Simulation summary

When the gas-phase dissociation CH2NHMe → NHMe + CH2 (parent molecule: methylaminomethyl radical) is calculated with ωB97M-V//ωB97X-D3(BJ) (remark: not checked against measurements), the bond strength (BDE, 0 K) is 4.27 eV.

We ran transition-state theory on r2SCAN+rVV10 on (cyclopentadienyl)tris(dimethylamido)hafnium adsorbed on a full inhibitor layer of octylphosphonic acid (bound by OctPO3H2 → PC8H18O3* + ½ H2; 5.4 per nm²) on bare W(110) slab (1.48 nm² supercell, gas pressure 10 Pa) (remark: not checked against measurements; with estimated vibrations) and found that its log10 θeq of the intact molecule at 250 °C, neglecting reactions is -10.7.

When copper at the Σ7 twist grain boundary on the (0001) plane of hcp ruthenium (0.75 solute atoms/nm²) is calculated with DFT-r2SCAN (remark: this method missed its lab check), the segregation energy at the most stable site, relative to the most stable site in bulk Ru (negative = bound) is -0.58 eV.

We ran HSE06 on r2SCAN geometries on ZnO (P63mc) with Ta on 2.08% of the Zn sites (8.8×10²⁰ cm⁻³) (periodic array of neutral dopants, at the undoped r2SCAN lattice, site symmetry 3m, no spin-orbit coupling) (remark: not checked against measurements) and found that its computed undoped host band gap is 2.513 eV.

When gaseous SiF3O (name: trifluorosiloxy radical) is calculated with ωB97M-V//ωB97X-D3(BJ), the oxygen 2p content of the orbital vacated by vertical electron removal is 87 %, the fluorine 2p content of the orbital vacated by vertical electron removal is 10 % and the root-mean-square orbital radius r_rms of the electron removed by vertical ionization is 1.1 Å.

When the gas-phase protolysis TaF5 + HCOOH → Ta(HCOO)F4 + HF is calculated with r2SCAN-D4//ωB97X-D3(BJ) (remark: the same calculation in ωB97M-V missed its lab check on activation energies; the saddle lies below the separated products), the 298 K activation enthalpy for the singlet channel measured from the separated-reactant asymptote is -15.9 kJ mol⁻¹.

When Zn0.67Mg0.33O (wurtzite), Al content 12.5% of cation sites, compensating cation vacancies 6.25% of cation sites (unstressed single-domain crystal, disorder represented by a single Zn23Mg16Al6O48 quasirandom cell) is calculated with DFT-r2SCAN (remark: not checked against measurements), the elastic stiffness C11 is 190 GPa, the elastic stiffness C12 is 105 GPa, the elastic stiffness C13 is 89 GPa, the elastic stiffness C33 is 158 GPa and the elastic stiffness C44 is 44 GPa.

We ran DFT-r2SCAN on an O atom (bonded to 1 In, 1 Ga and 2 Zn; 3.04 Å from the defect) at an O vacancy (charge +2; the missing O was bonded to 1 In and 2 Ga; nearest metals In at 2.2 Å, Ga at 3.0 Å, Ga at 3.0 Å, Zn at 3.1 Å and Ga at 3.4 Å) in a-InGaZnO (In:Ga:Zn = 1:1:2) (remark: not checked against measurements; a learned potential made the glass; without the cell's charged background, about 0.2 eV higher per unit of positive charge; with the core hole its sign may differ) and found that its initial-state contribution to the O 1s binding energy shift from the average over O atoms in the defect-free film is 0.17 eV and its ΔEB(O 1s, initial state) with respect to the same site in the defect-free cell is -0.07 eV.

When oxygen vacancy with 2 incorporated fluorine atoms near the interface of amorphous HfO2 on amorphous In2O3 (a-In2O3 side of interface 1, d = 1.3 Å) is calculated with DFT-HSE06 (remark: one site in one model), the net spin moment of the cell at charge 0 is 0.00 μB.

When a free-standing (110) film of 8 cation layers cut from polar orthorhombic (Pca21) ZrO2 (polar axis c, at +1.5% biaxial strain, bare) is calculated with r2SCAN+rVV10 (remark: not checked against measurements), the vertical distance from cation layer 1 to cation layer 2, counted from the surface and averaged over the upper and lower faces is 1.276 Å, the vertical distance from cation layer 2 to cation layer 3, counted from the surface and averaged over the upper and lower faces is 2.224 Å, the vertical distance from cation layer 3 to cation layer 4, counted from the surface and averaged over the upper and lower faces is 1.466 Å and the vertical distance from cation layer 4 to cation layer 5, counted from the surface and averaged over the upper and lower faces is 2.127 Å.

When the ligand-exchange pathway from WBr5 + BH3 to WHBr4 + BH2Br in the gas phase is calculated with r2SCAN-D4//ωB97X-D3(BJ) (remark: not checked against measurements; strong spin-orbit coupling is left out), the reaction enthalpy ΔHr (298 K) is -12.1 kJ mol⁻¹.

When silicon adatom layer on the CoSi(100) surface exposing both cobalt and silicon (1.17 nm² surface supercell) is calculated with optB88-vdW//rev-vdW-DF2 (remark: not checked against measurements; lies above a mixture of thinner and denser layers in rev-vdW-DF2), the E_form per adsorbate (mean, 5.1 nm⁻², reference states SiH4(g), H2(g)) is -0.24 eV, the E_form per adsorbate (mean, 7.7 nm⁻², reference states SiH4(g), H2(g)) is -0.24 eV and the E_form per adsorbate (mean, 10.2 nm⁻², reference states SiH4(g), H2(g)) is -0.26 eV.